Computed values

Within LDA, intermetallic PtZnAg7 [Imm2] is found to have a D(E) averaged from about 0.4 eV below to about 0.4 eV above EF of 0.252 states/eV per atom. Within HISS, the intermetallic Nb5VW4(101) surface [P4/mmm] (6.3-Å-thick slab) (remark: doubtful: it includes the strain energy of another functional's geometry) is found to have a surface energy per unit area of 3.50 J/m^2. Within PBEsol, intermetallic Ta2CoRu3 [R-3m] (remark: doubtful: the cell and its end members may not have kept one structure) is found to have a TaCo2–TaRu2 mixing energy (Fd-3m endmembers as reference) of -14.67 meV atom⁻¹. Within PBEsol, GaAlAg2SSe3 [P1] is found to have a calculated band gap of 0.87 eV. The (11-20) surface plane of Ca2NH (dicalcium nitride hydride) [R-3m] (3.5-Å-thick slab) was studied in HISS, where its electron affinity χ equals 0.99 eV. Within HISS, Hf2PtNiSi2 [R3m] is found to have a volume of 17.1 A^3/atom. Within r2SCAN, the francium sodium iodide Fr2Na3I5 [C2/m] is found to have a calculated minimum direct band gap of 3.974 eV. The (010) surface plane of zirconium aluminum silicide Zr2AlSi2 [C2/c] (5.2-Å-thick slab) was studied in rMS-RPBEl, where its D(E) averaged from about 0.2 eV below to about 0.2 eV above EF equals 0.517 states/eV per atom. Within LAK, Bi4SnSiO10 [Cm] (remark: doubtful: it includes the strain energy of another functional's geometry) is found to have a heat of formation of -1.80 eV per atom. Within SevenNet-l3i5+D3(BJ) (machine-learned potential), In substituting for Mg in Rb3MgH5 [I4/mcm] (1 in 4) is found to have a substitution energy of -0.01 eV. The (100) surface of MgCd2Zn2S5 [Imm2] (7.9 Å film) was studied in PBEsol, where its surface energy per unit area equals 0.48 J/m^2. intermetallic CoAu2Cu3Sn6 [P3m1] was studied in PBEsol, where its D(E) averaged from about 0.4 eV below to about 0.4 eV above EF equals 0.440 states/eV per atom. Within optB86b-vdW, Hf2PSe2 [R-3m] is found to have a D(E) averaged from about 0.2 eV below to about 0.2 eV above EF of 0.300 states/eV per atom. Within PBEsol, substitutional Cd on the W site in tetragonal tungstia [P4/ncc] (1 of 8 replaced) is found to have a lattice parameter a of 5.434 angstrom, a c-axis length of 7.657 angstrom, a mean distance between the dopant and its 5 nearest neighbours of 2.133 angstrom and a change in average atomic volume of 4.280 %. Within MS1, the francium cesium manganese bromide FrCsMn2Br6 [P-6m2] (remark: not the ground state; doubtful: it includes the strain energy of another functional's geometry) is found to have a heat of formation of -1.47 eV per atom. the intermetallic MgTaIr2(110) surface [P4/mmm] (8.5-Å-thick slab) was studied in r2SCAN, where its D(E) averaged from about 0.2 eV below to about 0.2 eV above EF equals 0.562 states/eV per atom. A (001)-oriented film of zirconium manganese germanide ZrMnGe (ca. 14 Å thick, in the ordered crystal's own setting) was studied in HSE06 (remark: doubtful), where its work function φ equals 3.18 eV. the Pd6SiSb2(10-10) surface [P-62m] (12.1-Å-thick slab) was studied in LDA, where its D(E) averaged from about 0.2 eV below to about 0.2 eV above EF equals 0.254 states/eV per atom. CdZnHgMgS4 [Pm] was studied in PBE0 (remark: doubtful: it includes the strain energy of another functional's geometry), where its MgHgZn2S4–MgHgCd2S4 mixing energy (R3m endmembers as reference) equals -1.052 meV atom⁻¹. SrWO4 (strontium tungsten oxide) [Cmc2_1] was studied in PET-OMat-S (machine-learned potential), where its volume equals 14.3 A^3/atom. Within HSE06, intermetallic Mg3Pt7 [C2/m] is found to have a D(E) averaged from about 0.2 eV below to about 0.2 eV above EF of 0.507 states/eV per atom. Substitutional Li on the Cu site (next to 8 In and 2 Ni) in intermetallic NiAgCu2In8 [C222] (1 of 6 replaced) was studied in MACE-MPA-0 (machine-learned potential), where its substitution energy equals -0.46 eV. A (100)-oriented film of IrLaGeN (film thickness ~10 Å, plane indexed on the ordered lattice, Pd replacing the outermost Ir atoms) was studied in PBEsol, where its D(E) averaged from about 0.2 eV below to about 0.2 eV above EF equals 0.398 states/eV per atom. Within r2SCAN, intermetallic TiMnFePt [F-43m] is found to have a net magnetization of 1.25 μB per atom. A neutral Se-on-Mo antisite (next to 6 S) in NbMo3S7Se [Pm] (24-atom cell) was studied in r²SCAN+D3(BJ), where its average displacement of first-nearest-neighbor atoms away from the defect site equals 0.130 angstrom and its maximum host-atom displacement equals 0.199 angstrom. A neutral Sb vacancy (site 2 of 2) in Bi2Sb2STe5 [Cm] (30-atom cell, from the pure elements) was studied in HSE06+D3(BJ) (remark: doubtful: it includes the strain energy of another functional's geometry), where its E_form equals 2.76 eV. Within r2SCAN, the Y3GeC(100) surface [Cmcm] (7.4-Å-thick slab) (remark: doubtful: the cells may differ in a second way, such as a distortion that only some of them made, so their differences needn't come from the stated change) is found to have a surface energy per unit area of 1.24 J/m^2. The (110) surface plane of barium silver antimonide BaAg2Sb2 [P4/nmm] (7.2-Å-thick slab) was studied in r2SCAN, where its nearest-neighbor distance averaged over all atoms equals 2.949 angstrom, its height difference between the highest and lowest nuclei in the film equals 5.110 angstrom and its separation of the closest pair of atoms equals 2.779 angstrom. The (11-20) surface of BaCa2Br6 [P-31m] (14.7 Å film) was studied in PET-OMat-S (machine-learned potential), where its surface energy per unit area equals 0.20 J/m^2. Within LDA, BiSb3Se8 [P1] (remark: doubtful: it includes the strain energy of another functional's geometry) is found to have a SbSe2–BiSe2 mixing energy (C2/m endmembers as reference) of 0.626 meV atom⁻¹. Substitutional Te on the Cl site in a sheet of ScOCl (scandium oxide chloride) (1 of 8 replaced) was studied in r2SCAN, where its total spin magnetic moment of the cell equals 1 μ_B and its maximum local spin moment equals 0.606 μ_B. The (100) surface of SrPdMnGe2 [I-4m2] (6.4 Å film) was studied in PBEsol, where its net magnetization equals 0.64 μB per atom.